TiFePd4 [No. 65] / PBEsol+DMFT / maximum long-time d-shell magnetic moment in the paramagnetic phase 2.465 μB / largest instantaneous d-shell magnetic moment 2.681 μB
Fe11Si5 [No. 221] / PBEsol+DMFT / maximum long-time d-shell magnetic moment in the paramagnetic phase 2.348 μB / largest instantaneous d-shell magnetic moment 2.610 μB
Nb2Mn3Ge [No. 194] / PBEsol+DMFT / maximum long-time d-shell magnetic moment in the paramagnetic phase 1.046 μB / largest instantaneous d-shell magnetic moment 2.215 μB
anti-CdI2-type Ti2O [P-3m1] / PBEsol+DMFT / maximum long-time d-shell magnetic moment in the paramagnetic phase 0.078 μB / largest instantaneous d-shell magnetic moment 1.575 μB